tetragonal RbFr2H3 in I4/mmm / PET-MAD-S 1.6 (machine-learned potential) / lowest optical phonon frequency at Γ (imaginary shown as negative) 28.69 cm-1
Fr2MoCuI6 in Fm-3m, at 0.5 GPa / PBE0 (remark: not the ground state) / lowest optical phonon frequency at Γ (imaginary shown as negative) -26.73 cm-1